Computed values

amorphous HfO2 with 6.7 OH per nm², reaction O-[C3H9Si]* + HfCp(OMe)3 → O-Hf(C5H5)(OMe)2* + [C3H9Si]OMe (HfCp(OMe)3 = (cyclopentadienyl)trimethoxohafnium) at a full inhibitor layer of (dimethylamino)trimethylsilane (bound by SiMe3(NMe2) + H* → SiC3H9* + C2H7N; 2.5 per nm²), less one molecule per cell,, 1.19 nm² cell; ωB97M-V//r²SCAN+rVV10 (remark: not checked against measurements; from a constrained structure, not a true saddle; one patch of a glass that a learned potential made); transition-state energy relative to the separated reactants: -0.59 eV; activation energy Ea referenced to the adsorbed state: 1.18 eV
bare Ru(0001), reaction [C8H17S]* + HfCl4 → Cl* + [C8H17S]HfCl3 at a full inhibitor layer of 1-octanethiol (bound by OctSH → C8H17S* + ½ H2; 5.7 per nm²), less one molecule per cell,, 1.57 nm² cell; optB88-vdW//r²SCAN+rVV10 (remark: not checked against measurements; from a constrained structure, not a true saddle; the products lie above the transition state; the reference layer relaxed to a lower form; the top may be a constrained point on the way into the layer); transition-state energy relative to the separated reactants: 0.57 eV